DFT results

Q: What does r2SCAN give for the (1 0 0) surface plane of Cd₃SnSe₄ in I4̄2m, no. 121 (slab thickness = 12.5 Å)?
A: The calculated energy band gap is 0.71 eV.

Task: estimate the HSE03 result for the (010) surface of Ru3GaAl2 in Cmmm (6.3 Å film).
Answer: DOS within ~0.2 eV of E_F 0.599 states/eV per atom

Task: estimate the PBEsol result for a titanium dopant on a copper site (Ti_Cu) in chalcostibite copper antimony disulfide (12.5% Ti substitution).
Answer: calculated E_gap (HOMO-LUMO) 0.000 eV

Q: What does MACE-MPA-0 (machine-learned potential) give for the (0 0 1) surface plane of monoclinic lead selenate (slab thickness = 10.5 Å)?
A: The surface energy per unit area is 0.22 J/m^2.